Q: What does r2SCAN give for Fe2TaB2 (space group I4/mmm)?
A: The permittivity at 633 nm (ε1) is 0.25 and the permittivity at 633 nm (ε2) is 22.